Fe1 Ga1 Nd3 Se7 [P63, #173]
functional: r2SCAN
average Bader volume of Nd: 19.8 Å^3
average Bader volume of Fe: 12.0 Å^3
average Bader volume of Ga: 13.4 Å^3
average Bader volume of Se: 30.7 Å^3

Ge1 Ru1 Y2 [Amm2, #38]
functional: r2SCAN
magnitude of CQ(Ge): 5.89 MHz
highest nuclear quadrupole resonance frequency of germanium: 0.928 MHz

Au3InAl [P21/m]
functional: r2SCAN
minimum gold–aluminum bond distance d_min: 2.62 Å
minimum gold–indium bond distance d_min: 2.77 Å

In1 Pd1 Pt2 Zn2 Zr3 [Amm2, #38]
functional: r2SCAN
abs. cross section per particle volume (small sphere in water, 400–700 nm): 14 μm²/μm³
abs. cross section per particle volume (small sphere in water, 700–1350 nm): 5.0 μm²/μm³

Rb3(SO4)F [I4/mcm]
functional: r2SCAN+SOC
valence-band spin splitting: 0.00 meV
valence-band spin-splitting strength αv: 0.00 eV Å
spin splitting of the conduction band: 0.00 meV
linear spin-splitting coefficient of the conduction band: 0.00 eV Å

Be2 Cu1 Ga1 Se4 [I-42m, #121]
functional: r2SCAN
magnitude of CQ(Be): 0.123 MHz
highest nuclear quadrupole resonance frequency of beryllium: 0.061 MHz
zz component of the Ga electric-field-gradient tensor in its principal axis system: -2.34 ×10²¹ V/m²
electric field gradient asymmetry η at the gallium nucleus: 0.00
magnitude of CQ(Ga): 9.67 MHz
highest nuclear quadrupole resonance frequency of gallium: 4.83 MHz

Al16 La2 Pd9 [Immm, #71]
functional: r2SCAN
L* (CIELAB colour): 78
a* coordinate in CIELAB color space: 2
CIELAB b*: 4
CIELAB chroma C*: 4

B4 Be1 Sc1 [Pbam, #55]
functional: r2SCAN
ρλ product along the least favorable axis: 44.4 ×10⁻¹⁶ Ω m²